Q: What does r2SCAN give for Sc6S5 (scandium sulfide) (#12)?
A: The resistivity rise at 300 K is 0.38 % per K, the resistivity at 77 K is 7.6 μΩ cm, the resistivity of 8nm wire along best of three axes at 300 K is 94 μΩ cm, the current weighted mean free path at 300 K is 5.0 nm, the Drude lifetime at 300 K is 13 fs and the electronic thermal conductivity by Wiedemann Franz at 300 K is 11 W/(m K).

Task: estimate the r2SCAN result for half-Heusler MgCuBi.
Answer: resistivity rise at 300 K 0.35 % per K, resistivity at 77 K 3.4 μΩ cm, resistivity of 8nm wire along best of three axes at 300 K 53 μΩ cm, current weighted mean free path at 300 K 21 nm, Drude lifetime at 300 K 25 fs and electronic thermal conductivity by Wiedemann Franz at 300 K 41 W/(m K)

Task: estimate the r2SCAN result for Ti3AlC2 (titanium aluminum carbide) (#194).
Answer: resistivity rise at 300 K 0.46 % per K, resistivity at 77 K 1.0 μΩ cm, resistivity of 8nm wire along best of three axes at 300 K 24 μΩ cm, current weighted mean free path at 300 K 12 nm, Drude lifetime at 300 K 27 fs and electronic thermal conductivity by Wiedemann Franz at 300 K 43 W/(m K)

Q: What does r2SCAN give for LaRu2B2 (lanthanum ruthenium boride) (#70)?
A: The resistivity rise at 300 K is 0.40 % per K, the resistivity at 77 K is 7.7 μΩ cm, the resistivity of 8nm wire along best of three axes at 300 K is 65 μΩ cm, the current weighted mean free path at 300 K is 5.0 nm, the Drude lifetime at 300 K is 11 fs and the electronic thermal conductivity by Wiedemann Franz at 300 K is 13 W/(m K).

Q: What does r2SCAN give for CuZr2S4 (Fd-3m)?
A: The resistivity rise at 300 K is 0.37 % per K, the resistivity at 77 K is 9.4 μΩ cm, the resistivity of 8nm wire along best of three axes at 300 K is 82 μΩ cm, the current weighted mean free path at 300 K is 3.6 nm, the Drude lifetime at 300 K is 7.5 fs and the electronic thermal conductivity by Wiedemann Franz at 300 K is 12 W/(m K).

Q: What does PBEsol+SOC give for YPt5Sb (P4/mmm)?
A: The resistivity rise at 300 K is 0.35 % per K, the resistivity at 77 K is 4.3 μΩ cm, the resistivity of 8nm wire along best of three axes at 300 K is 49 μΩ cm, the current weighted mean free path at 300 K is 33 nm, the Drude lifetime at 300 K is 46 fs and the electronic thermal conductivity by Wiedemann Franz at 300 K is 35 W/(m K).

Q: What does r2SCAN give for the Y-Rh-Ag-In compound Y3Rh2AgIn3 (#189)?
A: The resistivity rise at 300 K is 0.35 % per K, the resistivity at 77 K is 6.7 μΩ cm, the resistivity of 8nm wire along best of three axes at 300 K is 27 μΩ cm, the current weighted mean free path at 300 K is 5.0 nm, the Drude lifetime at 300 K is 8.4 fs and the electronic thermal conductivity by Wiedemann Franz at 300 K is 22 W/(m K).

Task: estimate the r2SCAN result for LaRhSi (lanthanum rhodium silicide) (#198).
Answer: resistivity rise at 300 K 0.36 % per K, resistivity at 77 K 14 μΩ cm, resistivity of 8nm wire along best of three axes at 300 K 120 μΩ cm, current weighted mean free path at 300 K 5.7 nm, Drude lifetime at 300 K 13 fs and electronic thermal conductivity by Wiedemann Franz at 300 K 10 W/(m K)

Q: What does r2SCAN give for CaPd5Si2 (calcium palladium silicide) (#71)?
A: The resistivity rise at 300 K is 0.36 % per K, the resistivity at 77 K is 3.1 μΩ cm, the resistivity of 8nm wire along best of three axes at 300 K is 15 μΩ cm, the current weighted mean free path at 300 K is 10 nm, the Drude lifetime at 300 K is 14 fs and the electronic thermal conductivity by Wiedemann Franz at 300 K is 42 W/(m K).

Task: estimate the r2SCAN result for RhGa3 (Cmcm).
Answer: resistivity rise at 300 K 0.35 % per K, resistivity at 77 K 6.4 μΩ cm, resistivity of 8nm wire along best of three axes at 300 K 45 μΩ cm, current weighted mean free path at 300 K 5.1 nm, Drude lifetime at 300 K 7.3 fs and electronic thermal conductivity by Wiedemann Franz at 300 K 22 W/(m K)

Q: What does r2SCAN give for TiCu2P (titanium copper phosphide) (#141)?
A: The resistivity rise at 300 K is 0.39 % per K, the resistivity at 77 K is 4.4 μΩ cm, the resistivity of 8nm wire along best of three axes at 300 K is 51 μΩ cm, the current weighted mean free path at 300 K is 5.6 nm, the Drude lifetime at 300 K is 13 fs and the electronic thermal conductivity by Wiedemann Franz at 300 K is 19 W/(m K).

Q: What does r2SCAN give for the Mg-Rh-Ir compound MgRhIr2 (#44)?
A: The resistivity rise at 300 K is 0.36 % per K, the resistivity at 77 K is 1.7 μΩ cm, the resistivity of 8nm wire along best of three axes at 300 K is 11 μΩ cm, the current weighted mean free path at 300 K is 9.9 nm, the Drude lifetime at 300 K is 14 fs and the electronic thermal conductivity by Wiedemann Franz at 300 K is 66 W/(m K).

Q: What does r2SCAN give for NiBi2 (C2/m)?
A: The resistivity rise at 300 K is 0.34 % per K, the resistivity at 77 K is 7.7 μΩ cm, the resistivity of 8nm wire along best of three axes at 300 K is 35 μΩ cm, the current weighted mean free path at 300 K is 5.2 nm, the Drude lifetime at 300 K is 8.0 fs and the electronic thermal conductivity by Wiedemann Franz at 300 K is 21 W/(m K).

Q: What does PBEsol+SOC give for Y3Rh2PdSn3 (P-62m)?
A: The resistivity rise at 300 K is 0.35 % per K, the resistivity at 77 K is 6.0 μΩ cm, the resistivity of 8nm wire along best of three axes at 300 K is 24 μΩ cm, the current weighted mean free path at 300 K is 7.8 nm, the Drude lifetime at 300 K is 14 fs and the electronic thermal conductivity by Wiedemann Franz at 300 K is 24 W/(m K).

Q: What does r2SCAN give for SrCaN (C2/m)?
A: The resistivity rise at 300 K is 0.40 % per K, the resistivity at 77 K is 1.2 μΩ cm, the resistivity of 8nm wire along best of three axes at 300 K is 26 μΩ cm, the current weighted mean free path at 300 K is 37 nm, the Drude lifetime at 300 K is 69 fs and the electronic thermal conductivity by Wiedemann Franz at 300 K is 74 W/(m K).

Q: What does r2SCAN give for Heusler ScPd2Sn?
A: The resistivity rise at 300 K is 0.34 % per K, the resistivity at 77 K is 11 μΩ cm, the resistivity of 8nm wire along best of three axes at 300 K is 63 μΩ cm, the current weighted mean free path at 300 K is 3.7 nm, the Drude lifetime at 300 K is 5.1 fs and the electronic thermal conductivity by Wiedemann Franz at 300 K is 16 W/(m K).

Task: estimate the r2SCAN result for the Li-Ag-Sn compound Li2AgSn2 (#141).
Answer: resistivity rise at 300 K 0.36 % per K, resistivity at 77 K 2.7 μΩ cm, resistivity of 8nm wire along best of three axes at 300 K 41 μΩ cm, current weighted mean free path at 300 K 15 nm, Drude lifetime at 300 K 15 fs and electronic thermal conductivity by Wiedemann Franz at 300 K 46 W/(m K)

Q: What does PBEsol+SOC give for Hf6RhSb2 (hafnium rhodium antimonide) (#189)?
A: The resistivity rise at 300 K is 0.35 % per K, the resistivity at 77 K is 8.8 μΩ cm, the resistivity of 8nm wire along best of three axes at 300 K is 23 μΩ cm, the current weighted mean free path at 300 K is 4.0 nm, the Drude lifetime at 300 K is 9.5 fs and the electronic thermal conductivity by Wiedemann Franz at 300 K is 16 W/(m K).

Task: estimate the PBEsol+SOC result for the Rb-Au compound Rb2Au3 (#71).
Answer: resistivity rise at 300 K 0.34 % per K, resistivity at 77 K 3.8 μΩ cm, resistivity of 8nm wire along best of three axes at 300 K 22 μΩ cm, current weighted mean free path at 300 K 17 nm, Drude lifetime at 300 K 19 fs and electronic thermal conductivity by Wiedemann Franz at 300 K 44 W/(m K)

Task: estimate the PBEsol+SOC result for Ca4PtGa3 (Pmm2).
Answer: resistivity rise at 300 K 0.35 % per K, resistivity at 77 K 9.8 μΩ cm, resistivity of 8nm wire along best of three axes at 300 K 45 μΩ cm, current weighted mean free path at 300 K 4.6 nm, Drude lifetime at 300 K 8.9 fs and electronic thermal conductivity by Wiedemann Franz at 300 K 15 W/(m K)

Q: What does PBEsol+SOC give for the Nb-Au compound NbAu2 (#191)?
A: The resistivity rise at 300 K is 0.36 % per K, the resistivity at 77 K is 2.1 μΩ cm, the resistivity of 8nm wire along best of three axes at 300 K is 9.8 μΩ cm, the current weighted mean free path at 300 K is 12 nm, the Drude lifetime at 300 K is 16 fs and the electronic thermal conductivity by Wiedemann Franz at 300 K is 53 W/(m K).

Q: What does PBEsol+SOC give for Ir4 P1 Si1 (#123)?
A: The resistivity rise at 300 K is 0.37 % per K, the resistivity at 77 K is 1.3 μΩ cm, the resistivity of 8nm wire along best of three axes at 300 K is 17 μΩ cm, the current weighted mean free path at 300 K is 8.9 nm, the Drude lifetime at 300 K is 10 fs and the electronic thermal conductivity by Wiedemann Franz at 300 K is 86 W/(m K).

Q: What does PBEsol+SOC give for SnNb3S6 (P6322)?
A: The resistivity rise at 300 K is 0.39 % per K, the resistivity at 77 K is 6.3 μΩ cm, the resistivity of 8nm wire along best of three axes at 300 K is 59 μΩ cm, the current weighted mean free path at 300 K is 6.5 nm, the Drude lifetime at 300 K is 17 fs and the electronic thermal conductivity by Wiedemann Franz at 300 K is 13 W/(m K).

Task: estimate the r2SCAN result for LaCu2Ge2 (lanthanum copper germanide) (#139).
Answer: resistivity rise at 300 K 0.35 % per K, resistivity at 77 K 2.7 μΩ cm, resistivity of 8nm wire along best of three axes at 300 K 26 μΩ cm, current weighted mean free path at 300 K 11 nm, Drude lifetime at 300 K 13 fs and electronic thermal conductivity by Wiedemann Franz at 300 K 49 W/(m K)